r2SCAN+rVV10//rev-vdW-DF2 gives the HI* → H* + I* step on Si-terminated NiSi₂(111) carrying a preadsorbed iodine density of 6.9 per nm² (1.15 nm² cell) (remark: the same calculation in rev-vdW-DF2 missed its lab check on clean surfaces' barriers; an adsorbed state may be short-lived) an energy barrier for the surface reaction from the adsorbed initial state of 0.52 eV. LAK on r2SCAN geometries gives an In atom (bonded to 6 O; 3.97 Å from the defect) at an O vacancy (charge +2; the missing O was bonded to 2 In and 2 Ga; nearest metals In at 2.1 Å, Ga at 2.2 Å, In at 2.2 Å, Ga at 2.5 Å and Ga at 3.7 Å) in amorphous In-Ga oxide (In:Ga = 2:1) (remark: such values missed their lab check, which had only other elements; a learned potential made the glass) a ¹¹⁵In quadrupolar coupling constant C_Q of -153 MHz. ωB97M-V without VV10//ωB97X-D3(BJ) predicts that gaseous Nb(SiMe3)F4 (name: tetrafluoro(trimethylsilyl)niobium) has a μ_tot of 2.33 D. transition-state theory on RPBE//r2SCAN+rVV10 gives the etch step (*CH2)SiF(CH3)2 + HF(g) + NH3(g) → *CH3 + NH3(g) + SiF2(CH3)2(g) (HF breaking the last Si-C back bond, with NH3 as the proton's relay) on α-cristobalite SiO₂(101) surface with 4.9 single silanols/nm² (1.63 nm² cell) (remark: r2SCAN+rVV10 missed its lab check on barriers; a higher saddle may lie on the way; this method's largest rise lies between other states) a log10(k/s⁻¹) for barrier crossing from the adsorbed state at 25 °C of -17.8, a log10(k/s⁻¹) for barrier crossing from the adsorbed state at 250 °C of -4.8 and a log10(k/s⁻¹) for barrier crossing from the adsorbed state at 600 °C of 2.0. HSE06 on r2SCAN geometries predicts that an O atom (bonded to 1 In and 2 Ga; 3.45 Å from the defect) at an O vacancy holding one H (charge -1; as H on metal; the missing O was bonded to 3 In and 1 Ga; nearest metals Ga at 1.7 Å, In at 2.0 Å, In at 2.4 Å, In at 2.7 Å and In at 2.9 Å) in amorphous In-Ga mixed oxide with a molar In-to-Ga ratio of 1:1 (remark: such values missed their lab check; a learned potential made the glass; the structure isn't a minimum in HSE06; it may ionize in a larger cell; metals trap two of the electrons, and in HSE06 such forms are almost never as stable as charge +1; the sign means little, as η is near 1) has an oxygen-17 quadrupolar coupling C_Q of 4.90 MHz. PBEsol on HSE06 geometries gives the (Ga_Si–Ga_Si) defect complex in zinc-blende Si₀.₅Ge₀.₅ (an ordered alloy, charge -1, spin 1/2, about C2v symmetry, nucleus: Si with 4 Ge at 2.37 to 2.41 Å, 2.37 Å from the atom with the most spin, mean of 2 alike) (remark: the cell is far too small for this state; the isotropic part lacks core polarization) a Si-29 contact hyperfine constant of 2.38 MHz and a b(²⁹Si) (A∥ = a + 2b) of -0.93 MHz. transition-state theory on rev-vdW-DF2//r2SCAN+rVV10 gives the etch step *SnF2 + *O + HF(g) + HF(g) → *SnF2-F + *O-H + HF(g) (HF splitting its H-F bond over SnF2 and O, with a second HF as the proton's relay) on rutile SnO₂(110) covered by 4.7 terminal F and 4.7 bridging F atoms per nm² (at a site with one Sn that starts bonded to O at 2.02, O at 2.02, O at 2.03, O at 2.03, F at 2.08 and F at 2.08 Å, 1.29 nm² cell) (remark: not checked against measurements; sensitive to the slab's thickness; the products lie above the transition state) a log10(k/s⁻¹) for barrier crossing from the adsorbed state at 25 °C of -6.2, a log10(k/s⁻¹) for barrier crossing from the adsorbed state at 250 °C of 1.3 and a log10(k/s⁻¹) for barrier crossing from the adsorbed state at 600 °C of 5.2. optB88-vdW//rev-vdW-DF2 gives O adatoms on Al/Cu-terminated η2-CuAl(001), axes b < c < a (1.23 nm² cell) (remark: not checked against measurements; the surface itself rearranges; at best metastable in rev-vdW-DF2; may be far too high, as forms that rebuild the surface were set aside) an E_f per adsorbate at 10.6 nm⁻² (average, referenced to O₂(g)) of -4.04 eV. r2SCAN on HSE06 geometries gives Ge on C's site next to a vacancy of C in C (space group Fd-3m) (charge -1, spin 1/2, about C2h symmetry, nucleus: C with 3 C at 1.51 to 1.54 Å and 1 Ge at 2.00 Å, 2.74 Å from the atom with the most spin, mean of 2 alike) (remark: in a test radical the isotropic part was over 25% off the all-electron value) an A_iso(¹³C) of -13.8 MHz and a ¹³C anisotropic hyperfine parameter b (A∥ = a + 2b) of -1.27 MHz. r2SCAN+rVV10 predicts that the reaction Ni* + CO(g) → Ni(CO)(g) at the added Ni atom (originally bonded to 3 Ni) on Ni(111) with an adatom (1.30 nm² cell) (remark: not checked against measurements) has an overall reaction energy, normalised to the number of atoms removed of 1.41 eV. HISS predicts that Mo_Ga in β-Ga₂O₃ (space group C2/m, monoclinic) (on the Ga site with 6 O neighbours at a mean 2.00 Å, net spin 2 μB at charge +1 and 3 μB at charge 0) (remark: the host also self-traps holes; such values missed their lab check) has an emission bandwidth at 0 K for hole capture by a center of charge 0 of 0.58 eV. r²SCAN gives an O atom (bonded to 4 In; 2.56 Å from the defect) at an O vacancy holding two H (charge 0; as two H on metals; the missing O was bonded to 4 In; nearest metals In at 2.2 Å, In at 2.2 Å, In at 2.2 Å, In at 2.4 Å and In at 3.7 Å) in amorphous In-Ga mixed oxide with a molar In-to-Ga ratio of 3:1 (remark: such values missed their lab check; a learned potential made the glass) an oxygen-17 quadrupolar coupling C_Q of -1.76 MHz and an electric-field-gradient (EFG) asymmetry η of 0.46. r2SCAN+rVV10 predicts that individual Zn atom on a free-standing 1H-WSe₂ monolayer in which O occupies one Se site of the upper Se plane (at the transition state for passing through) has a distortion energy of the sheet of 5.37 eV. HISS gives N replacing O near the interface of an amorphous Al₂O₃ layer on amorphous InGa₃Zn₂O₈ (0.7 Å into the amorphous Al2O3 from interface 1, at a site bonded to 3 Al, Fermi level at the VBM of amorphous InGa3Zn2O8, against N2 molecules and O2 molecules) (remark: one site in one model; includes a wider rearrangement of the stack; not checked against measurements) a formation energy, charge state +2 of 1.15 eV. PBEsol on r2SCAN+rVV10 geometries gives an unsupported 6-cation-layer slab model of the rutile (P42/mnm) TiO₂ (110) surface (2×1 cell, bare, doped with 1 Ge for Ti per 38 Å² cell, dopants in the outermost cation layer) (remark: the same calculation in r2SCAN+rVV10 missed its lab check) a Ge segregation energy relative to the film center, negative when favorable of -0.069 eV per Ge. rev-vdW-DF2//r2SCAN+rVV10 gives the reaction AlEt3 → AlEt2* + Et* (dissociative adsorption) on unpassivated TiN(100) surface (1.16 nm² cell) (remark: not checked against measurements) an E_ads before reaction (negative = bound) of -1.90 eV, an E_rxn (product vs. separated reactants) of -0.68 eV and a best-site reaction energy, separated reactants to product (best of the sites found) of -0.99 eV. r2SCAN-D4/SMD//B3LYP-D4 predicts that the aqueous reaction Br2 + Si2H6 → SiH3Br + SiH3Br (undissociated molecules at 1 mol/L in pure water, no explicit solvent) (remark: checked against only a few measurements) has a Gibbs free energy change for the reaction at 25 °C of -269.2 kJ/mol. DD-PBE0 on HSE06 geometries gives the (N_O–Sr_La) defect complex in hexagonal La₂O₃ (space group P-3m1, trigonal) (charge +3, spin 1/2, on the O site with 4 La at a mean 2.39 Å, about C1 symmetry, nucleus: O with 6 La at 2.60 to 2.80 Å, 3.23 Å from the atom with the most spin) (remark: the sign means little, as η is near 1) a ¹⁷O NQCC of 0.80 MHz. rev-vdW-DF2 predicts that a bilayer of ZrSSe (Se-Zr-S from the bottom) on ZrSe2 in AbC CaB stacking (sites lettered from the bottom, anions in capitals, strained to a common lattice) (remark: not checked against measurements) has a ΔV (top vacuum − bottom vacuum) of 70.2 mV. harmonic transition-state theory on r2SCAN+rVV10//rev-vdW-DF2 gives HCHO* → HCO* + H* on Cp-precovered Ru(0001) (1.9 Cp/nm²) (1.59 nm² cell) (remark: the same calculation in rev-vdW-DF2 missed its lab check on clean surfaces' barriers; may be too fast, as any rise to the separated fragments isn't counted; a reactant or product has no intact minimum) a 200 °C forward rate constant, log10(k/s⁻¹) of 11.0, a 300 °C forward rate constant, log10(k/s⁻¹) of 11.4 and a 400 °C forward rate constant, log10(k/s⁻¹) of 11.6. r2SCAN-D4//ωB97X-D3(BJ) gives the product complex for the gas-phase ligand-exchange reaction SnCl₂ + BBr₃ → SnBrCl + BBr₂Cl (singlet) (remark: not checked against measurements) an enthalpy relative to the separated reactants at 298 K of -45.3 kJ/mol. PBEsol predicts that the band of the antisymmetric Ru-C stretch of C bonded to O and Ru (mixed with the skeletal bend at Ru bonded to six C and O; one mode per cell) at the reacting site after the step Ru(chd)(CO)3 → Ru(chd)(CO)2* + CO (chd = 1,3-cyclohexadiene) on OH-terminated α-Al₂O₃(0001) with 15.3 bridging OH nm⁻² (1.4 nm² cell) (remark: the product may have lower forms) has a mean bond distance of the stretching bonds of 1.869 Å. CCSD(T)//ωB97X-D3(BJ) predicts that the gas-phase protolysis In(NH2)Cl2 + NH3 → In(NH2)2Cl + HCl has a ΔH_rxn at 298 K of 93.6 kJ/mol. PW6B95-D3(BJ)//ωB97X-D3(BJ) predicts that an intermediate in the gas-phase ligand-exchange reaction Ti(CH₃)Cl₃ + AlH(CH₃)₂ → TiHCl₃ + Al(CH₃)₃ (singlet, with both the old and the new bonds) (remark: not checked against measurements) has an enthalpy relative to the separated reactants at 298 K of -54.2 kJ/mol. rev-vdW-DF2 predicts that a bilayer of GaSe-type GaInS2 (S-Ga-In-S from the bottom) on SnSe2 in AbC AbbA stacking (sites lettered from the bottom, anions in capitals, strained to a common lattice) (remark: not checked against measurements) has a ΔV (top vacuum − bottom vacuum) of -247.3 mV, an interlayer shear frequency ωS in the rigid-layer model of 16.3 1/cm and a rigid-layer LBM frequency of 26.6 1/cm. rev-vdW-DF2 predicts that atomic H adsorbed on Mo(321) precovered with 9.0 CO per nm² (1.11 nm² cell) (remark: the layer has a lower arrangement that the search missed; the search may have missed a lower arrangement of the layer) has a minimum adsorbate–surface H–Mo distance of 1.92 Å. binary-encounter-Bethe (BEB) theory on G0W0 levels//ωB97X-D3(BJ) gives gaseous LaH(NHMe)2 (name: hydridobis(methylamido)lanthanum) (remark: not checked against measurements) a total electron impact ionisation cross-section at 70 eV of 19.2 Å², a total electron impact ionisation cross-section at 100 eV of 18.3 Å², a total electron impact ionisation cross-section at 200 eV of 14.2 Å², a total electron impact ionisation cross-section at 500 eV of 8.17 Å² and a total electron impact ionisation cross-section at 1000 eV of 4.91 Å². r2SCAN+rVV10 gives an N atom (in C12H30N4W; bonded to C and W, and to Hf of the surface) of reacted W(NtBu)2(NMe2)2 (turned into C12H31N4OW (with OH from the slab, on Hf and O)) on hydroxylated monoclinic HfO₂(-111) surface (2.3 terminal OH/nm², 2.3 bridging OH/nm²) (coverage 0.57 per nm²) (remark: other products may be lower) a r(N-C) of 1.51 Å, a r(N-W) of 1.89 Å, an interatomic distance of the N-Hf bond (adsorbate to substrate) of 2.38 Å and a Δz above the uppermost heavy atom of the adsorbate-free surface of 0.9 Å. rev-vdW-DF2//r2SCAN+rVV10 gives the ligand transfer F* + TiCl4 → Cl* + TiFCl3, which hands Cl to a top Y atom (originally bonded to 8 F) on (010) surface of YF₃ (1.66 nm² cell) (remark: not checked against measurements) an E(most strongly bound state found) − E(separated reactants) of -0.95 eV and an E(separated products) − E(most strongly bound state found) of 0.90 eV. HSE06 ΔSCF on r2SCAN+rVV10 geometries predicts that a Cl atom (in Cl3Ti; bonded to Ti; Cl-Ti 2.17 Å) of the adsorbed product of the step TiCl4 → TiCl3* + Cl* on clean Ge(100)-p(2×2) surface with asymmetric dimers (coverage 0.78 per nm²) (remark: its lab check passed, but had no case like this; the product may have lower forms; less sure, as electrons probably drifted into a level that the hole pulls down) has a Cl 2p3/2 core ionization energy (relative to the vacuum level of the surface with no adsorbate, calibrated using one experimental peak) of 203.50 eV. PBEsol on HSE06 geometries predicts that Hg_Si in 4H-SiC (4H polytype, charge +1, spin 3/2, on the hexagonal site of Si, about C3v symmetry, nucleus: Si with 4 C at 1.86 to 1.88 Å, 1.86 Å from the atom with the most spin, mean of 3 alike, the lower in isotropic coupling's size of 2 such) has a Voronoi atomic spin population ρ of 0.013 electrons. ωB97M-V/SMD//B3LYP-D4 predicts that Si-Ge bond breaking by NH₂O⁻(aq) in SiGe modeled as a SiH(OH)₂-GeH₃ cluster (3 further explicit waters, etchant at 1 mol/L, associative path) (remark: this method missed its lab check) has a reactant complex (RC) electronic energy relative to infinitely separated reactants of -89.2 kJ/mol, an electronic energy of the first transition state (Si-O bond formation) relative to the separated reactants of -59.7 kJ/mol, an Eel(INT1, adduct) − Eel(separated reactants) of -82.4 kJ/mol, an electronic energy ΔE of the second TS (rupture of the Si–Ge bond) measured from the separated reactants of -72.0 kJ/mol, an INT2 electronic energy relative to infinitely separated reactants (bond broken, new substituent on the central atom) of -110.3 kJ/mol and an E_elec(TS3, H transfer) − ΣE_elec(isolated reactants) of -86.7 kJ/mol.